1. HfZrO4 (Pc), Sr on Hf's site next to Y on Hf's site, polar orthorhombic phase, Hf and Zr in alternate (001) planes, charge 0, spin 1/2, about C1 symmetry, nucleus: Zr with 7 O at 2.06 to 2.23 Å, 2.13 Å from the atom with the most spin: HSE06 (remark: a lower, rearranged state exists; the isotropic part lacks core polarization) axial hyperfine parameter b of ⁹¹Zr (defined by A∥ = a + 2b) -0.49 MHz
2. monoclinic zirconia, Cr_{Zr} center, charge +1, spin 1/2, about C1 symmetry, nucleus: Zr with 7 O at 2.03 to 2.30 Å, 3.13 Å from the atom with the most spin: PBEsol on HSE06 geometries (remark: hardly checked against measurements for such a metal; the isotropic part lacks core polarization) axial hyperfine parameter b of ⁹¹Zr (defined by A∥ = a + 2b) -2.46 MHz
3. α-quartz silica (P3221), Zr_{Si}–F_{i} pair, charge 0, spin 1/2, about C1 symmetry, nucleus: Zr with 4 O at 1.91 to 2.16 Å and 1 F at 2.07 Å, part of the defect, 2.16 Å from the atom with the most spin: HSE06 (remark: the isotropic part lacks core polarization) axial hyperfine parameter b of ⁹¹Zr (defined by A∥ = a + 2b) -1.17 MHz